DFT results

* CoGaSn (space group Ima2): BEEF-vdW computed band gap 0.00 eV
* MgZn3S2Se2 (space group Pm): PBEsol density 4.254 g/cm³, mean distance to the nearest neighbour 2.375 Å, lattice constant a 6.415 Å, lattice constant b 3.919 Å, lattice constant c 6.872 Å, β of the conventional cell 90.20 °
* BiSbSeTe₂, freestanding sheet: PBEsol ionization potential 5.09 eV
* VP₄, slab cut parallel to the (001) plane, around 8 angstroms thick, outermost phosphorus swapped out for antimony: BLYP (remark: doubtful: this method may have relaxed the cell to another structure than the given one) density of states within about 0.2 eV of the Fermi level 0.560 states/eV per atom
* Ba₃Mg₄La (space group P4/mmm): HSEsol computed band gap 0.00 eV
* CrAl₅ (space group C2/c): r2SCAN density of states within about 0.4 eV of the Fermi level 0.350 states/eV per atom
* ZrPdSi (space group Pnma), Hf_Zr center, 1-in-8 replacement: r²SCAN-L substitution energy 0.20 eV
* HfSSe (space group P3m1), v_Hf[0] center (site 5 of 5), 45-atom host supercell, chemical potentials taken from the elemental phases: optB88-vdW (remark: doubtful: it includes the strain energy of another functional's geometry) formation energy 7.53 eV
* Pt8Ge (space group I4/mmm), (100) surface, 4.1 Å film: r2SCAN mean distance to the nearest neighbour 2.635 Å, distance between the film's outermost nuclei 2.600 Å, shortest distance between two atoms 2.575 Å
* Na₂AgCl₃ (space group Immm), (100) surface plane, 7.9 Å thick: r2SCAN electron affinity 3.03 eV
* Li₂CdSiO₄ (space group Pmn2₁), B_Si center, 1-in-4 replacement: SOGGA net spin moment of the cell 1 μB, largest spin moment on one atom 0.222 μB
* Ca₂Pd₄Ga₃Sb (space group P4̄m2), v_Ca[0] center, 30-atom host supercell, chemical potentials taken from the elemental phases: r²SCAN+SOC (remark: doubtful: it includes the strain energy of another functional's geometry) formation energy 3.28 eV
* TiNb₁₂Al₃ (space group Pmmm), Al_Nb[0] center (site 4 of 5), 32-atom host supercell, chemical potentials taken from the elemental phases: r²SCAN+D3(BJ) formation energy -0.13 eV
* Ga3AlNAs3 (space group Pmm2): HSE06 computed band gap 0.00 eV
* CaSn₂Te₃ (space group Immm), (001) surface plane, 13.4 Å thick: PET-OMat-S (machine-learned potential) surface energy 0.30 J/m2
* TiFeCo₄ (space group F4̄3m), Cu_Co center, 1-in-16 replacement: PBEsol (remark: doubtful) substitution energy 0.51 eV